Calculated properties

Formula, Space group, Case, Theory, Remark, Result
ZrSbSe, Immm, -, DFT (r2SCAN), without LO-TO splitting, highest phonon wavenumber at q = 0 (without LO–TO splitting) 243 cm^-1
Sr₃Pb₅O₈, Cm, -, r2SCAN+rVV10, -, mass density 8.329 g cm⁻³; ⟨dNN⟩ 2.329 Å; length of lattice vector a 10.49 Å; b 10.01 Å; unit-cell parameter c 7.508 Å; conventional unit cell angle β 133.8 °
Ag3Al, P4/mmm, "neutral Al vacancy, 32-atom cell", DFT (r2SCAN), -, mean radial displacement of the defect's first coordination shell (positive outward) -0.038 Å; maximum host-atom displacement 0.086 Å
Zr₄GaGe₇, C2, "Pb at the Ga position, sublattice concentration 1/4", DFT-LDA, -, D(E) averaged from about 0.4 eV below to about 0.4 eV above EF 0.244 states/eV per atom
TaPd, P4/nmm, -, optB88-vdW, -, D(E) averaged from about 0.4 eV below to about 0.4 eV above EF 0.633 states/eV per atom
K₂ScBiTe₄, P2/m, "I at the Te position (next to 2 Bi, 3 K and 1 Sc), sublattice concentration 1/16", DFT (r2SCAN), -, length of lattice vector a 7.788 Å; b 4.482 Å; unit-cell parameter c 8.511 Å; average of the 6 shortest interatomic distances from the doping site 3.415 Å; change in average atomic volume 1.104 %
BaGeOsO₆, P312, "(112̄0) slab, t_film = 5.2 Å", DFT (PBEsol), -, ionization potential 5.6 eV
Ca₃Cu₂Mn₂As₄, P3̄m1, "neutral Cu vacancy, 33-atom supercell, referenced to the pure elements", MACE-MPA-0 (machine-learned potential), -, E_f 0.3 eV
Sc5RhGa4, P4/mmm, "(110) surface, 9.3 Å film", HSE12, doubtful: it includes the strain energy of another functional's geometry, surface formation energy 1.3 J m-2
Cd3ZnS3Te, Cm, -, Stillinger-Weber (force field), -, lowest optical phonon frequency at Γ (imaginary shown as negative) 77.55 cm^-1
Sc4Ge2O, I4/mmm, "(100) surface, 6.2 Å film", r2SCAN+rVV10, -, surface formation energy 1.5 J m-2
Mg₄Pt₂Ga₃, -, "thin film exposing the (100) face, ~14 Å thick, indexed on the ordered crystal's axes, outermost Mg replaced by In", DFT (r2SCAN), -, WF 4.3 eV
RhPoBr, C2/m, "two-dimensional crystal, thickness 1 layer", BEEF-vdW, -, energy of cleavage 0.2 J m-2
GaSF, -, "Sn substituting for Ga in a sheet, 1 in 12", BLYP, -, M_tot per cell 1 μB; largest atomic spin magnetic moment 0.271 μB
TiMnPdCd, Pmmm, -, PBEsol+DMFT, -, computed energy band gap 0.0 eV
ZnBi₂F₁₂, -, "neutral F vacancy (site 3 of 6) in a sheet, 30-atom supercell", BEEF-vdW, -, computed maximum gap around the Fermi energy 3.898 eV; computed energy of the lowest unoccupied state relative to the highest occupied state 0.000 eV